DD-RSH-CAM predicts that aluminum-site magnesium (Mg_Al) in ordered AlSb0.125As0.875 in F-43m (ordered alloy, 16e Wyckoff site, mixed As3Sb1 coordination shell, average bond length 2.49 Å) (remark: may be too deep; a less sure level; this method missed its lab check) has an E(0/1−) - E_VBM of 0.48 eV and an E_CBM - E(0/1−) of 1.30 eV.

dielectric-dependent range-separated hybrid r2SCAN gives an W-for-Hf substitution with an adjacent S vacancy in isolated monolayer 1T-HfS2 (remark: such values missed their lab check) an E(2+/1+) - E_VBM of 1.20 eV, an E_CBM - E(2+/1+) of 1.85 eV, a (+2/+1) charge transition level relative to the vacuum level of -6.29 eV, an E(1+/0) - E_VBM of 2.17 eV, an E_CBM - E(1+/0) of 0.88 eV and a (+1/0) charge transition level relative to the vacuum level of -5.32 eV.

HISS gives Cu on Ge's site in rutile GeO2 in P42/mnm (net spin 3 μB at charge 0 and 2 μB at charge -1) (remark: this method missed its lab check) an E(0/1−) - E_VBM of 0.97 eV and an E_CBM - E(0/1−) of 4.07 eV.

DD-RSH-CAM predicts that Rh on As's site in monoclinic As2Se3 in P21/c (on the 4e site with 3 Se neighbours at a mean 2.42 Å) (remark: less sure for a partly filled d or f shell; a charge may not be stable) has an E(2+/0) - E_VBM of 0.15 eV, an E_CBM - E(2+/0) of 2.00 eV, an E(1−/4−) - E_VBM of 2.05 eV and an E_CBM - E(1−/4−) of 0.11 eV.

DD-r2SCAN gives indium-site ruthenium (Ru_In) in InP (most favourable atomic arrangement for each defect charge) an E(1+/0) - E_VBM of 0.91 eV, a pressure coefficient of the (+1/0) transition level relative to the valence band maximum of -8 meV/GPa and a rate of change with pressure of EC − ET for the (+1/0) level of 95 meV/GPa.

HSE06 gives Mn on Zr's site in HfZrO4 in Cmmm (remark: less sure for a partly filled d or f shell; the carriers may be the host's own; a charge may not be stable; the host's gap may be too narrow; this method missed its lab check) an E(1+/0) - E_VBM of 0.48 eV and an E_CBM - E(1+/0) of 4.87 eV.

DD-r2SCAN predicts that gallium-site cadmium complexed with gallium-site cadmium (Cd_Ga–Cd_Ga) in GaN (most favourable atomic arrangement for each defect charge) (remark: the spin is unsure; not checked against measurements) has an E(1+/0) - E_VBM of 0.32 eV, a pressure coefficient of the (+1/0) transition level relative to the valence band maximum of -4 meV/GPa and a rate of change with pressure of EC − ET for the (+1/0) level of 42 meV/GPa.

DD-RSH-CAM gives Si on Te's site in Mg3CdTe4 in P-43m (an ordered alloy) (remark: spin-orbit coupling matters here, and is left out) an E(4+/2+) - E_VBM of 0.60 eV, an E_CBM - E(4+/2+) of 2.76 eV, an E(2+/0) - E_VBM of 1.16 eV, an E_CBM - E(2+/0) of 2.20 eV, an E(0/1−) - E_VBM of 1.72 eV and an E_CBM - E(0/1−) of 1.64 eV.

r2SCAN predicts that C on O's site next to Si on Al's site in α-Al2O3 in R-3c (in its lowest form at each charge) (remark: not checked against measurements) has an E(0/1−) - E_VBM of 4.04 eV, a pressure coefficient of the (0/-1) transition level relative to the valence band maximum of 13 meV/GPa and a rate of change with pressure of EC − ET for the (0/-1) level of 36 meV/GPa.

DD-RSH-CAM predicts that a palladium interstitial (Pd_i) in cubic La2O3 (remark: a lower state may be missing; less sure for a partly filled d or f shell; r2SCAN misplaces the host's 4f levels; a charge may not be stable; the host's gap may be too wide; this method missed its lab check) has an E(3−/4−) - E_VBM of 5.95 eV and an E_CBM - E(3−/4−) of 0.26 eV.

DD-PBE0 on r2SCAN geometries predicts that Ag interstitial in a-Al2O3 (average of the lowest-energy sites of the cells) (remark: not checked against measurements; a learned potential made the glass) has an E(2+/1+) - E_VBM of 1.72 eV and an E(1+/1−) - E_VBM of 5.31 eV.

r2SCAN predicts that magnesium-site platinum (Pt_Mg) in MgO (total magnetization (μB): 2 for q = 0, 1 for q = -1) (remark: this method missed its lab check) has an E(0/1−) - E_VBM of 4.14 eV and an E_CBM - E(0/1−) of 1.55 eV.

r2SCAN with HSE06 band edges predicts that rhodium at the dysprosium position in C-type dysprosium oxide (on the 8a site with 6 O neighbours at a mean 2.28 Å) (remark: less sure for a partly filled d or f shell; the host's gap may be too narrow) has an E(1−/2−) - E_VBM of 4.11 eV and an E_CBM - E(1−/2−) of 1.34 eV.

HSE06 + a hydrogenic model with r2SCAN's band mass gives aluminum-site zinc (Zn_Al) in ordered Ga0.875Al0.125As in F-43m (ordered alloy) (remark: spin-orbit coupling matters here, and is left out; not checked against measurements) an E(0/1−) - E_VBM of 0.04 eV and an E_CBM - E(0/1−) of 1.45 eV.

DD-r2SCAN predicts that Zn on In's site next to Zr on In's site in bixbyite In2O3 in Ia-3 (in its lowest form at each charge) (remark: its two charges lie on unlike sites or axes; not checked against measurements) has an E(1+/0) - E_VBM of 1.02 eV, a pressure coefficient of the (+1/0) transition level relative to the valence band maximum of -10 meV/GPa and a rate of change with pressure of EC − ET for the (+1/0) level of 46 meV/GPa.

DD-r2SCAN gives O on N's site next to interstitial H in beta-Si3N4 in P63/m (on the N site with 3 Si neighbours at a mean 1.74 Å, net spin 0 μB at charge -2 and 1 μB at charge -3, in a metastable form at charge -2) (remark: it has rearranged away from the named sites; one charge is never the lowest (negative U); the pair isn't bound at some charges) an E(2−/3−) - E_VBM of 6.12 eV and an E_CBM - E(2−/3−) of 0.83 eV.